Ca2N2Sr(11-20) surface (space group P-3m1), 5.9 Å thick by HSE06 => surface energy 1.2 J/m²
AmCl3 (space group P63/m), v_Am× center, supercell of 24 atoms by HSE06 => net spin moment of the cell 27 μB, largest spin moment on one atom 5.588 μB
tetragonal perovskite HfO3Sr, Na_Sr center, 1 of 6 replaced by PBEsol (remark: doubtful: the moment doesn't fit the electron count, so bands are partly filled on this k-mesh) => net spin moment of the cell 0.717 μB, largest spin moment on one atom 0.062 μB
Pb2SSe3Sn2(1 1 0) surface (space group P4mm), 6.0 Å thick by HSE06 => calculated smallest direct gap 1.521 eV